Calculated properties

LAK on r²SCAN geometries gives a Zn atom (bonded to 3 O; 3.65 Å from the defect) at an O vacancy (charge +2; the missing O was bonded to 2 Ga and 1 Zn; nearest metals Ga at 1.4 Å, Zn at 2.2 Å, Ga at 2.5 Å, Zn at 2.7 Å and Zn at 2.8 Å) in In-Ga-Zn oxide (amorphous, 2:1:3 metal atomic ratio) (remark: such values missed their lab check; a learned potential made the glass; includes a lasting rearrangement of the glass) an electric quadrupole interaction constant C_Q(⁶⁷Zn) of 54.6 MHz.

DFT-r2SCAN predicts that Y diffusing by the vacancy mechanism in Mo$_2$C in Pbcn (Mo-site substitution plus Mo vacancy, a < c < b cell convention) has an yttrium Bader net charge in the minimum-energy state of 1.67 e, a magnetic moment of the yttrium atom in the minimum-energy configuration of 0 μB, a defect relaxation volume in the ground state of 0.0 Å3, a minimum Y-C distance in the ground state of 2.57 angstrom and a minimum Y-Mo distance in the ground state of 2.77 angstrom.

rev-vdW-DF2 gives the band of the O-H stretch of hydrogen-bonded OH bonded to Si (the higher in wavenumber of 2 such; one mode per cell) at the reacting site after the step O-H* + Si(nPr)(OMe)3 → O-Si(OMe)3* + C3H8 on amorphous SiO2 with 4.1 OH per nm² (1.5 nm² cell) (remark: not checked against measurements; one small patch, and a learned potential made the glass; the product may have lower forms) an out-of-plane IR intensity per cell of 2.7 km/mol.

ωB97M-V/SMD//B3LYP-D4 predicts that the breaking of the Ga-N bond in a cluster model of GaN, GaCl$_2$(H$_2$O)-NHGa(OH)$_2$(H$_2$O), on reaction with F⁻ in the aqueous phase (3 added explicit waters, c(etchant) = 1 mol/L, via initial addition of the new group to the metal) (remark: this method missed its lab check; the metal has fewer neighbors than in many solids, so may react far more easily than its film; the metal may hold too few waters; ωB97M-V's barriers on metals are below measured ones; forms with a further bridge, which can be much lower, were left out) has an effective activation Gibbs energy at 25 °C (maximum rise above the lowest preceding minimum, reactants included) of 54.7 kJ/mol and a lg(k/s⁻¹) per bond from Eyring theory at 25 °C and c(etchant) = 1 mol/L of 3.2.

LAK on r²SCAN geometries gives an O atom (bonded to 3 In and 1 Zn; 3.06 Å from the defect) at an O vacancy holding two H (charge +2; as one H on metal and a hydroxyl; the missing O was bonded to 2 In and 2 Zn; nearest metals In at 2.1 Å, Zn at 2.1 Å, Zn at 2.4 Å, In at 2.8 Å and Zn at 3.0 Å) in amorphous In-Zn oxide (In:Zn = 1:2) (remark: such values missed their lab check; a learned potential made the glass) a ¹⁷O QCC (C_Q) of -2.02 MHz.

DD-PBE0 on HSE06 geometries predicts that C on O's site next to Mg on Ga's site in β-Ga2O3 in C2/m (charge +2, spin 1/2, on the O site with 3 Ga at a mean 1.91 Å and the Ga site with 6 O at a mean 2.00 Å, about C1 symmetry, nucleus: Ga with 4 O at 1.79 to 1.95 Å, 2.59 Å from the atom with the most spin) has a ⁶⁹Ga quadrupole coupling constant of 39.8 MHz and an atomic spin population (Voronoi partitioning) of 0.017 electrons.

rev-vdW-DF2 gives the reaction Ru(C6H6)(tmm)* → Ru(cyclo[CCHCHCHCHCH])(tmm)* + H* on Ru(0001) precovered with 7.5 NH per nm² (1.59 nm² cell, tmm: trimethylenemethane) (remark: this method missed its lab check on clean surfaces' barriers; the layer has a lower arrangement that the search missed; the barrier may be too high, as the path starts above the reactants' lowest state) an intrinsic activation energy of the surface step, from the adsorbed reactant of 0.64 eV and a ΔΔE_TS (covered − clean, each vs. gas phase) of 0.80 eV.

HSE06//r²SCAN+rVV10 gives the reaction H(g) → H(surface) on GaN (10$\bar{1}$0) surface, bare before adsorption, with 6.1 × 10¹⁴ H atoms/cm² adsorbed (lateral cell area of 0.99 nm²) (remark: not checked against measurements) an average ΔE of reaction over the coverage range from zero to the present coverage of -3.23 eV.

PBE0-D3(BJ)//ωB97X-D3(BJ) predicts that the gas-phase ligand exchange BH2Br + SiH4 → BH3 + SiH3Br (remark: not checked against measurements) has a 298 K activation enthalpy for the singlet channel measured from the separated-reactant asymptote of 30.0 kJ/mol.

PBEsol ΔSCF on r²SCAN+rVV10 geometries gives a surface Al atom (bonded to 6 O; 0.7 Å below the adsorbate-free surface's top heavy atom) beside reacted SF4 (split into F3S (on O) and F (on Al)) on bare α-Al2O3(0001) (coverage 0.73 per nm²) (remark: its lab check passed, but had no case like this; other products may be lower) an Al 2p3/2 BE shift from the substrate signal of -0.14 eV.

DD-PBE0 on HSE06 geometries gives substitutional Pt (PtGe) in Ge (at the measured lattice, charge -1, spin 1/2, about Cs symmetry, nucleus: Ge with 4 Ge at 2.44 to 2.46 Å, 3.87 Å from the atom with the most spin, mean of 2 alike) (remark: sensitive to the k-mesh) an atomic spin population (Voronoi partitioning) of 0.020 electrons.

PBEsol ΔSCF on r²SCAN geometries predicts that Sb on Ge's site next to a vacancy of Ge in rutile GeO2 in P42/mnm (charge -3, atom: O with 1 Ge at 1.77 Å and 1 Sb at 1.86 Å, 1.9 Å from the defect) (remark: such values missed their lab check) has an O 1s XPS chemical shift relative to the defect-free host of -2.03 eV.

PBEsol ΔSCF on HSE06 geometries predicts that a Si atom (bonded to 4 Si at 2.35 to 2.56 Å; 3.5 Å from the defect's centre; 7.6 Å into the Si from the interface) at a Si vacancy (charge 0; 7.7 Å into the Si from the interface) in a stack of SiO$_2$ on (001) silicon under 1.5% in-plane biaxial compression (remark: atoms' shifts narrowly missed their lab check; one small model of the interface; the frozen core made Si's shifts 12% too large in test molecules) has a Si 2p core-level shift relative to the mean binding energy inside defect-free Si of 0.14 eV, a ΔE$_{init}$(Si 2p) relative to the mean binding energy inside the defect-free Si of 0.32 eV and a final-state contribution to the Si 2p core-level shift relative to the mean line inside defect-free Si of -0.18 eV.

DFT (LDA) predicts that TiO$_2$ (anatase, 16 f.u.) with Ti partially replaced by 1 Ga and 1 Sb (stress-free Pm cell, most stable ordering found, in the frame of the ideal anatase cell with a ≤ b) (remark: the same calculation in r2SCAN+rVV10 missed its lab check) has a soft-mode frequency along the a axis of 251 cm^-1, a soft-mode frequency along the b axis of 251 cm^-1, a frequency of the soft mode polarized along c of 338 cm^-1, a soft-mode dielectric strength normalised to the sum over all polar phonons (E ∥ a) of 0.48, a soft-mode dielectric strength normalised to the sum over all polar phonons (E ∥ b) of 0.55 and a c-axis soft-mode contribution normalized to the c-axis ionic dielectric constant of 0.18.

PBEsol on HSE06 geometries gives a Ta–Zn defect pair (TaSn–ZnSn) in rutile SnO$_2$ (charge +1, spin 1, about C1 symmetry, nucleus: Sn with 6 O at 2.01 to 2.15 Å, 2.15 Å from the atom with the most spin, mean of 2 alike) (remark: not a gapped ground state in this method; the isotropic part lacks core polarization) a Fermi contact term of the ¹¹⁹Sn hyperfine interaction of 94.6 MHz and an anisotropic part (A∥ − a)/2 of the ¹¹⁹Sn hyperfine interaction of 2.19 MHz.

DFT-r2SCAN predicts that KTaO3 in Pm-3m (cubic perovskite structure, in tension along [111], other stresses relaxed) (remark: run without spin, though a magnetic state lies lower at the highest stress; past the first instability in r2SCAN) has an energy relative to the unstrained structure at 45% tensile strain of 1512.1 meV/atom, an energy relative to the unstrained structure at 47.5% tensile strain of 1644.7 meV/atom, an energy relative to the unstrained structure at 50% tensile strain of 1777.6 meV/atom, an energy relative to the unstrained structure at 52.5% tensile strain of 1910.1 meV/atom, an energy relative to the unstrained structure at 55% tensile strain of 2041.4 meV/atom and an energy relative to the unstrained structure at 57.5% tensile strain of 2170.8 meV/atom.

DD-PBE0 on HSE06 geometries gives a Lu–S defect pair (LuHf–SO) in monoclinic HfO$_2$ in P2$_1$/c (charge 0, spin 1/2, on the O site with 3 Hf at a mean 2.08 Å, about C1 symmetry, nucleus: O with 3 Hf at 2.06 to 2.23 Å and 1 S at 2.35 Å, 2.35 Å from the atom with the most spin) (remark: this charge is never the stable one) an isotropic hyperfine interaction with the oxygen-17 nucleus of -52.6 MHz, a ¹⁷O anisotropic HFCC A$_{aniso}$ (A∥ = A$_{iso}$ + 2A_aniso) of -46.1 MHz, a nuclear quadrupole coupling constant of ¹⁷O of -3.10 MHz and an atomic spin population (Voronoi partitioning) of 0.275 electrons.

DFT-HSE06 gives a C3≡Si• dangling bond near the SiO$_2$/4H-SiC(1$\bar{1}$00) interface (0.2 Å into the 4H-SiC from interface 1, total charge 0, reaction: Si• + HF → Si-F + H) (remark: one path at one site in one model; the released atom ends up bonded, not free; not checked against measurements) an energy change from the isolated neutral dangling bond and gaseous HF to the initial state of -0.28 eV.

PBEsol ΔSCF on r²SCAN+rVV10 geometries predicts that an F atom (bonded to Ge of the surface) of reacted NF3 (split into FN (on Ge and Si), F (on Si) and F (on Ge)) on Si$_{0.5}$Ge$_{0.5}$(100)(2×1) surface with one chlorine atom bonded to each end of every dimer (coverage = 0.82/nm2) (remark: one random arrangement of the alloy; other products may be lower) has a binding energy E$_b$ of the fluorine 1s level with respect to the vacuum level of the surface without adsorbates (calibrated to one measured line) of 689.91 eV.

RPBE on rescaled r²SCAN geometries gives a freestanding (100) thin film (t = 0.84 nm) of Cu$_3$Al in Pmmn (a shorter than b, 4 atomic layers) a N(E$_F$) of 0.370 states/(eV atom).

binary-encounter-Bethe (BEB) theory on G0W0 levels//ωB97X-D3(BJ) predicts that gaseous Y(NH2)3 (name: triamidoyttrium) (remark: not checked against measurements) has a total electron-impact ionization cross section at 70 eV of 14.2 Å², a total electron-impact ionization cross section at 100 eV of 13.8 Å², a total electron-impact ionization cross section at 200 eV of 10.9 Å², a total electron-impact ionization cross section at 500 eV of 6.41 Å² and a total electron-impact ionization cross section at 1000 eV of 3.88 Å².

RPBE ΔSCF on r²SCAN+rVV10 geometries predicts that an N atom (in C2H6N; bonded to 2 C, and to 2 Pt of the surface) of the adsorbed product of the step Ti(NMe2)4 → Ti(NMe2)3* + NMe2* on adsorbate-free Pt(111) (coverage = 0.94/nm2) (remark: its lab check passed, but had no case like this; the program warned about the relaxation's electronic state; the product may have lower forms) has a N 1s BE (vs. E$_F$, one-point calibration to experiment) of 398.54 eV.

r²SCAN with a full core hole gives an O atom (neighbours Ga at 1.88 Å (which has 4 O), Ga at 1.95 Å (3 O), Zn at 2.01 Å (5 O), In at 2.32 Å (5 O); 2.52 Å from the defect) at an O vacancy (charge 0; the missing O was bonded to 2 In, 1 Ga and 1 Zn; nearest metals Zn at 1.5 Å, Ga at 1.7 Å, In at 2.2 Å, In at 2.7 Å and In at 3.2 Å) in In-Ga-Zn oxide (amorphous, 3:2:1 metal atomic ratio) (broadening of 1 eV, energy axis shifted so the ZnO peak matches experiment) (remark: such values missed their lab check; a learned potential made the glass) an O K-edge onset energy (σ = 0.25 Mb) of 531.96 eV, a centroid energy of the O K-edge absorption spectrum between 528 and 548 eV of 538.62 eV, an O K-edge XANES peak energy (peak 1 of 2) of 535.8 eV and an energy of the 2nd of 2 maxima in the oxygen K-edge X-ray absorption spectrum of 540.2 eV.

rev-vdW-DF2 with HSE06 band edges gives interstitial Ru (Ru$_{\mathrm{i}}$) in luzonite Ga$_{0.75}$Al$_{0.25}$As in P$\bar{4}$3m (ordered structure, atoms exchanged with the bulk elements) (remark: a lower state may be missing; not checked against measurements) a defect formation enthalpy with the Fermi energy at midgap of 2.99 eV and a favoured charge state with the Fermi energy at the middle of the band gap of 0.00 e.

PBE0-D3(BJ)/SMD//B3LYP-D4 gives the Si–Si bond-breaking reaction between water and SiF$_3$-Si(GeH$_3$)$_3$ (a cluster representing SiGe) under aqueous conditions (extra explicit H2O: 3, medium: pure water, mechanism: associative) (remark: this method missed its lab check; in ωB97M-V/SMD it lies below a neighboring minimum, so is no barrier from that side) a Gibbs free energy of TS3 (2 H transfers) relative to the separated reactants at 25 °C of 58.9 kJ/mol.

DFT-HSE06 predicts that an Ir dopant on a Zr site (IrZr) in m-ZrO$_2$ (total magnetic moment 4 μB for q = +3 and 3 μB for q = +2) (remark: the spin is unsure; the host also self-traps holes; from an extrapolated curve; such barriers missed their lab check, and real ones can be far lower) has an activation barrier for capture of a hole at charge +2, Marcus model of 0.15 eV.

r²SCAN-D4//ωB97X-D3(BJ) gives the gas-phase dissociative ionization e⁻ + MnCp(CO)2(N2) → MnCp(CO)2 + N2⁺ + 2 e⁻ (remark: the double hybrid and the other functionals disagree; a ground state's spin is unsure) a thermochemical onset at 0 K of 16.83 eV.

RPBE gives O diffusion along the coherent interface of Ir(111) with Ru(0001) (1:1 lattice match, 0° rotation, strains of 0.5% and 0.5% in Ru) (remark: the same calculation in r2SCAN missed its lab check; an idealized interface) a migration activation energy E$_m$ of the O interstitial along [$\bar{1}$01] of 1.25 eV and a migration activation energy E$_m$ of the O interstitial along [1$\bar{2}$1] of 1.25 eV.

HSE06-D3(BJ)//r²SCAN+rVV10 gives the etch step *Ta + *OH + HBr(g) → *Ta-Br + H2O(g) (HBr turning OH into H2O) on amorphous Ta2O5 with 4.7 OH per nm² (at a site with one Ta that starts bonded to O at 1.86, O at 1.90, O at 1.93, O at 1.97, O at 2.16 and O at 2.17 Å, 1.27 nm² cell) (remark: one patch of a glass that a learned potential made; the surface is metastable, as it has a lower form) a computed gap between the highest occupied and lowest unoccupied levels of the thin slab before reaction, including surface states of 4.80 eV, a highest occupied level of the slab relative to the vacuum level before reaction of -7.42 eV, a lowest unoccupied level of the slab relative to the vacuum level before reaction of -2.62 eV, a computed electronic gap of the thin product slab (surface states included, no gas-phase products present) of 4.61 eV, an E$_{HOMO}$ − E$_{vac}$ of the slab (after the step, any gaseous product desorbed) of -7.84 eV and a vacuum-referenced energy of the slab's lowest unoccupied state after reaction and desorption of any volatile product of -3.23 eV.

r²SCAN on r²SCAN+rVV10 geometries gives a C atom (in C4H11N; bonded to 3 C and N) of reacted tBuNH2 (bonded to the surface, from which Cl came loose) on Cl–Si(100)(2×1) with one Si–Cl bond per dimer atom (coverage = 0.85/nm2) (remark: other products may be lower) a net Bader charge of the carbon atom in the ground state of 0.28 e, a Bader atomic charge q(C) in the core-hole final state, hole charge counted of -0.76 e and a number of electrons gained by the adsorbate on core-hole formation from Bader analysis, which overestimates the charge transfer of 0.19.

DFT-r2SCAN predicts that a free-standing 0.57 nm thick (001) film of TaP in I41md (4 atomic layers, unlike faces with the top one Ta-terminated, with 9 H atoms/nm² adsorbed in an ordered layer on the top face) (remark: the relaxation wasn't fully converged; magnetic here, unlike the bulk, perhaps spuriously) has a separation of atomic planes 1 and 2 from the top after relaxation of 0.927 angstrom, a separation of atomic planes 2 and 3 from the top after relaxation of 1.900 angstrom and a separation of atomic planes 3 and 4 from the top after relaxation of 0.980 angstrom.

optB88-vdW//rev-vdW-DF2 gives the reaction CH3CH2OH* → CH2CH2OH* + H* on Ir(111) precovered with 1.9 (MeCp) per nm² (1.61 nm² cell) (remark: the same calculation in rev-vdW-DF2 missed its lab check on clean surfaces' barriers; any barrier to entering the layer is left out) an apparent activation energy relative to the gas-phase reactant of 0.24 eV.